Calculated properties

r2SCAN+rVV10 gives neutral copper at an interstitial site (Cu_i) in ordered LiIn0.5Al0.5Se2 (I-42m, no. 121) (pure-element reservoirs, 40-atom supercell) an E_f of 1.90 eV.
r2SCAN predicts that Al5CuPt2 (Cmmm, no. 65) has a calculated band gap of 0.00 eV.
MS-B86bl gives ZrMgSb2(10-10) surface (P-3m1, no. 164) (t_film = 7.1 Å) a calculated band gap of 0.00 eV.
r2SCAN+D4 gives CdSr2O3(11-20) surface (P-3m1, no. 164) (t_film = 10.6 Å) an ionization potential (IP) of 3.80 eV.
MS0 gives a (100) slab of AlCo2Ti (~9 Å thick, indexed on the ordered crystal's axes) (remark: doubtful: the cells may be in different spin or electronic states, so their differences needn't come from the stated change) a DOS near EF (about ±0.2 eV) of 0.897 states/eV per atom.
HSE06 predicts that a (11-20) slab of AcNaTe2 (thickness ≈ 9 Å, indexed as {110} in the underlying cubic cell, Sb substituted for the outermost Ac) has an ionization potential (IP) of 5.43 eV.
When undoped Cu2ZnGeS4 (stannite, I-42m) is measured, the band gap is 2.25 eV (300 K, direct). PBEsol predicts that molybdenum on the zinc site (Mo_Zn) in stannite CZGS (on 1 of 5 sublattice sites) (remark: doubtful: the moment doesn't fit the electron count, so bands are partly filled on this k-mesh) has a calculated widest band gap in the vicinity of the Fermi level of 0.212 eV and a calculated HOMO-LUMO energy gap ΔEHL of 0.000 eV.
PBEsol gives tin on the niobium site (Sn_Nb) in Nb3S4 (P63/m, no. 176) (on 1 of 12 sublattice sites) an energy of substitution of 3.64 eV.
PBEsol predicts that Ga substituting for Zn in LaAuZnAs2 (P3m1) (1 in 9) has a DOS near EF (about ±0.4 eV) of 0.167 states/eV per atom.
PBEsol gives Y3CBi (P63/mmc, no. 194) a DOS near EF (about ±0.2 eV) of 1.049 states/eV per atom, a Voigt–Reuss–Hill shear modulus of 21.74 GPa, a Hill-averaged Young's modulus of 57.61 GPa, a second-order elastic constant C11 of 121.8 GPa, a second-order elastic constant C12 of 40.01 GPa and a second-order elastic constant C13 of 16.45 GPa.
PET-OMAD-S (machine-learned potential) predicts that SnTiS4 (P21/c, no. 14) has a formation enthalpy of -0.70 eV atom⁻¹.
r2SCAN+rVV10 predicts that the (0001) surface of CoNi2Cu2 (P-3m1) (10.2 Å film) (remark: doubtful: it includes the strain energy of another functional's geometry) has a surface energy per unit area of 1.87 J m-2.